Simulation summary

[r2SCAN meta-GGA] amorphous Ga2O3, Ga atom (bonded to 4 O; to 5 O without the defect; 3.90 Å from the defect) at an O vacancy (charge +2; the missing O was bonded to 3 Ga; nearest metals Ga at 1.9 Å, Ga at 2.0 Å, Ga at 2.1 Å, Ga at 2.7 Å and Ga at 2.9 Å) (remark: not checked against measurements; a learned potential made the glass; without the cell's charged background, about 0.2 eV higher per unit of positive charge; with the core hole its sign may differ): initial-state Ga 1s binding energy relative to the average for gallium in the defect-free film = 0.10 eV, initial-state ΔBE(Ga 1s) vs. the same atom without the defect = 0.22 eV
[r2SCAN meta-GGA] amorphous InGaZnO4, Ga atom (bonded to 4 O; 2.96 Å from the defect) at an O vacancy (charge 0; the missing O was bonded to 1 In, 1 Ga and 1 Zn; nearest metals Zn at 1.6 Å, Ga at 1.9 Å, In at 1.9 Å, Ga at 2.6 Å and Ga at 3.0 Å) (remark: not checked against measurements; a learned potential made the glass; with the core hole its sign may differ): initial-state Ga 1s binding energy relative to the average for gallium in the defect-free film = -0.12 eV, initial-state ΔBE(Ga 1s) vs. the same atom without the defect = -0.06 eV
[r2SCAN meta-GGA] amorphous In-Ga-Zn oxide (In:Ga:Zn = 5:1:3), Ga atom (bonded to 5 O; to 4 O without the defect; 3.51 Å from the defect) at interstitial H (charge -1; as a hydroxyl; nearest metals In at 2.5 Å, In at 2.6 Å, In at 2.6 Å, In at 2.7 Å and Zn at 3.4 Å) (remark: not checked against measurements; a learned potential made the glass; it may ionize in a larger cell; metals trap two of the electrons, and in HSE06 such forms are almost never as stable as charge +1; includes a lasting rearrangement of the glass; without the cell's charged background, about 0.2 eV higher per unit of positive charge; with the core hole its sign may differ): initial-state Ga 1s binding energy relative to the average for gallium in the defect-free film = -0.25 eV, initial-state ΔBE(Ga 1s) vs. the same atom without the defect = -0.07 eV
[r2SCAN meta-GGA] amorphous oxide with a metal composition of In:Ga:Zn = 3:2:1, Ga atom (bonded to 4 O; 2.96 Å from the defect) at interstitial H (charge +1; as a hydroxyl; nearest metals Zn at 2.4 Å, Ga at 2.5 Å, In at 2.6 Å, In at 2.9 Å and Ga at 3.0 Å) (remark: not checked against measurements; a learned potential made the glass; without the cell's charged background, about 0.2 eV higher per unit of positive charge; with the core hole its sign may differ): initial-state Ga 1s binding energy relative to the average for gallium in the defect-free film = 0.20 eV, initial-state ΔBE(Ga 1s) vs. the same atom without the defect = 0.06 eV
[r2SCAN meta-GGA] amorphous In-Ga-Zn oxide (In:Ga:Zn = 1:3:2), Ga atom (bonded to 4 O; 2.66 Å from the defect) at an O vacancy holding one H (charge +1; as H on metal; the missing O was bonded to 1 In, 1 Ga and 1 Zn; nearest metals Zn at 1.8 Å, In at 2.2 Å, Ga at 2.7 Å, Zn at 3.3 Å and Zn at 3.7 Å) (remark: not checked against measurements; a learned potential made the glass; without the cell's charged background, about 0.2 eV higher per unit of positive charge; with the core hole its sign may differ): initial-state Ga 1s binding energy relative to the average for gallium in the defect-free film = 0.80 eV, initial-state ΔBE(Ga 1s) vs. the same atom without the defect = 0.40 eV
[r2SCAN meta-GGA] amorphous oxide with a metal composition of In:Ga:Zn = 1:4:1, Ga atom (bonded to 5 O; 3.09 Å from the defect) at an O vacancy holding one H (charge -1; as H on metal; the missing O was bonded to 1 In and 2 Ga; nearest metals Ga at 1.7 Å, In at 1.8 Å, Ga at 2.3 Å, Ga at 3.2 Å and Ga at 3.3 Å) (remark: not checked against measurements; a learned potential made the glass; metals trap two of the electrons, and in HSE06 such forms are almost never as stable as charge +1; without the cell's charged background, about 0.2 eV higher per unit of positive charge; with the core hole its sign may differ): initial-state Ga 1s binding energy relative to the average for gallium in the defect-free film = -0.40 eV, initial-state ΔBE(Ga 1s) vs. the same atom without the defect = 0.02 eV
[r2SCAN meta-GGA] amorphous oxide with a metal composition of In:Ga:Zn = 2:1:1, Ga atom (bonded to 4 O; 2.77 Å from the defect) at an O vacancy (charge +2; the missing O was bonded to 1 In, 1 Ga and 2 Zn; nearest metals Zn at 1.9 Å, In at 2.4 Å, Zn at 2.8 Å, Ga at 2.8 Å and Ga at 3.6 Å) (remark: not checked against measurements; a learned potential made the glass; includes a lasting rearrangement of the glass; without the cell's charged background, about 0.2 eV higher per unit of positive charge; with the core hole its sign may differ): initial-state Ga 1s binding energy relative to the average for gallium in the defect-free film = 0.59 eV, initial-state ΔBE(Ga 1s) vs. the same atom without the defect = 0.40 eV
[r2SCAN meta-GGA] amorphous oxide with a metal composition of In:Ga:Zn = 2:3:1, Ga atom (bonded to 4 O; 3.48 Å from the defect) at interstitial H (charge -1; as a hydroxyl; nearest metals Ga at 2.5 Å, Ga at 2.7 Å, In at 2.8 Å, In at 3.0 Å and Ga at 3.2 Å) (remark: not checked against measurements; a learned potential made the glass; it may ionize in a larger cell; metals trap two of the electrons, and in HSE06 such forms are almost never as stable as charge +1; without the cell's charged background, about 0.2 eV higher per unit of positive charge; with the core hole its sign may differ): initial-state Ga 1s binding energy relative to the average for gallium in the defect-free film = -0.01 eV, initial-state ΔBE(Ga 1s) vs. the same atom without the defect = -0.13 eV
[r2SCAN meta-GGA] a-GaZnO (Ga:Zn = 1:1), Ga atom (bonded to 4 O; 2.25 Å from the defect) at interstitial H (charge -1; as H on metal; nearest metals Zn at 1.6 Å, Zn at 1.9 Å, Ga at 2.2 Å, Ga at 3.0 Å and Ga at 3.1 Å) (remark: not checked against measurements; a learned potential made the glass; usually not the lowest form at this charge; without the cell's charged background, about 0.2 eV higher per unit of positive charge; with the core hole its sign may differ): initial-state Ga 1s binding energy relative to the average for gallium in the defect-free film = -0.08 eV, initial-state ΔBE(Ga 1s) vs. the same atom without the defect = -0.01 eV
[r2SCAN meta-GGA] amorphous oxide with a metal composition of In:Ga:Zn = 1:2:1, Ga atom (bonded to 4 O; 3.08 Å from the defect) at an O vacancy holding one H (charge -1; as H on metal; the missing O was bonded to 1 In and 2 Ga; nearest metals In at 1.6 Å, Ga at 1.7 Å, Ga at 2.0 Å, Zn at 3.4 Å and In at 3.8 Å) (remark: not checked against measurements; a learned potential made the glass; metals trap two of the electrons, and in HSE06 such forms are almost never as stable as charge +1; without the cell's charged background, about 0.2 eV higher per unit of positive charge; with the core hole its sign may differ): initial-state Ga 1s binding energy relative to the average for gallium in the defect-free film = -0.03 eV, initial-state ΔBE(Ga 1s) vs. the same atom without the defect = 0.12 eV
[r2SCAN meta-GGA] a-GaZnO (Ga:Zn = 5:1), Ga atom (bonded to 5 O; to 4 O without the defect; 2.88 Å from the defect) at interstitial H (charge -1; as a hydroxyl; nearest metals Ga at 2.3 Å, Ga at 2.4 Å, Ga at 2.4 Å, Ga at 2.9 Å and Ga at 3.0 Å) (remark: not checked against measurements; a learned potential made the glass; metals trap two of the electrons, and in HSE06 such forms are almost never as stable as charge +1; without the cell's charged background, about 0.2 eV higher per unit of positive charge; with the core hole its sign may differ): initial-state Ga 1s binding energy relative to the average for gallium in the defect-free film = -0.01 eV, initial-state ΔBE(Ga 1s) vs. the same atom without the defect = -0.14 eV
[r2SCAN meta-GGA] amorphous In-Ga-Zn oxide (In:Ga:Zn = 2:2:1), Ga atom (bonded to 4 O; 2.32 Å from the defect) at interstitial H (charge +1; as a hydroxyl; nearest metals Ga at 2.3 Å, Ga at 2.5 Å, Ga at 2.6 Å, In at 2.7 Å and In at 3.5 Å) (remark: not checked against measurements; a learned potential made the glass; includes a lasting rearrangement of the glass; without the cell's charged background, about 0.2 eV higher per unit of positive charge; with the core hole its sign may differ): initial-state Ga 1s binding energy relative to the average for gallium in the defect-free film = -0.06 eV, initial-state ΔBE(Ga 1s) vs. the same atom without the defect = 0.14 eV
[r2SCAN meta-GGA] amorphous oxide with a metal composition of In:Ga:Zn = 1:3:6, Ga atom (bonded to 4 O; 3.42 Å from the defect) at interstitial H (charge -1; as a hydroxyl; nearest metals Zn at 2.3 Å, Zn at 2.4 Å, Ga at 2.4 Å, Zn at 2.7 Å and Zn at 2.9 Å) (remark: not checked against measurements; a learned potential made the glass; metals trap two of the electrons, and in HSE06 such forms are almost never as stable as charge +1; without the cell's charged background, about 0.2 eV higher per unit of positive charge; with the core hole its sign may differ): initial-state Ga 1s binding energy relative to the average for gallium in the defect-free film = 0.12 eV, initial-state ΔBE(Ga 1s) vs. the same atom without the defect = 0.07 eV
[r2SCAN meta-GGA] a-GaZnO (Ga:Zn = 1:2), Ga atom (neighbours O at 1.87, 1.92 and 2.02 Å; H at 1.55 Å; nearest metal Zn at 2.82 Å; 1.55 Å from the defect) at an O vacancy holding one H (charge +1; as H on metal; the missing O was bonded to 2 Ga and 1 Zn; nearest metals Ga at 1.7 Å, Zn at 2.9 Å, Ga at 3.0 Å, Zn at 3.4 Å and Zn at 3.4 Å) (remark: not checked against measurements; a learned potential made the glass; without the cell's charged background, about 0.2 eV higher per unit of positive charge; with the core hole its sign may differ): initial-state Ga 1s binding energy relative to the average for gallium in the defect-free film = 0.32 eV, initial-state ΔBE(Ga 1s) vs. the same atom without the defect = -0.09 eV
[r2SCAN meta-GGA] a-InGaO (In:Ga = 2:1), Ga atom (neighbours O at 1.86, 1.89, 1.93, 1.94 and 2.30 Å; nearest metal Ga at 3.05 Å), pristine, quenched model 1 (remark: not checked against measurements; a learned potential made the glass): initial-state Ga 1s binding energy relative to the average for gallium in the defect-free film = -0.14 eV
[r2SCAN meta-GGA] amorphous oxide with a metal composition of In:Ga:Zn = 4:2:3, Ga atom (bonded to 4 O; 3.52 Å from the defect) at an O vacancy holding one H (charge +1; as H on metal; the missing O was bonded to 3 In; nearest metals In at 2.0 Å, In at 2.5 Å, Zn at 2.8 Å, In at 2.9 Å and In at 3.3 Å) (remark: not checked against measurements; a learned potential made the glass; without the cell's charged background, about 0.2 eV higher per unit of positive charge; with the core hole its sign may differ): initial-state Ga 1s binding energy relative to the average for gallium in the defect-free film = 0.17 eV, initial-state ΔBE(Ga 1s) vs. the same atom without the defect = 0.05 eV